[LDA] rhombohedral AlCCr2 (R-3m, no. 166), (11-20) surface plane, film 7.0 angstroms in thickness: average DOS within approximately ±0.2 eV of the Fermi level = 0.850 states/eV per atom, spin polarisation of the electronic states near the Fermi level = 19.70 %, maximum site-projected spin moment = 2.783 μ_B
[MS1] trigonal Bi5S4SbTe5 (P3m1, no. 156) (remark: doubtful: it includes the strain energy of another functional's geometry): ΔEf = -0.18 eV/atom